Compound & Case & Theory & Remark & Vertical charge transition level above the VBM of amorphous La2O3 (charge 0 → +1) [eV] & Franck-Condon relaxation energy in charge state +1 after the vertical transition from 0 [eV] & Offset ΔQ of the potential energy minima in the configuration coordinate diagram, +1/0 [amu^½ Å] \\
\hline
interstitial H near the interface of amorphous La2O3 on amorphous SiO2 & 3.0 Å into the amorphous La2O3 from interface 2, bonded to 1 La + 1 O at charge +1, bonded to 3 La at charge -1 & HSE06 & one site in one model; one charge is only metastable; the H stays a proton, with its electrons on the stack's own atoms; not converged with the cell's size; its depth differs with its charge; this method missed its lab check; includes rebonding & 2.78 & 2.02 & 19.4 \\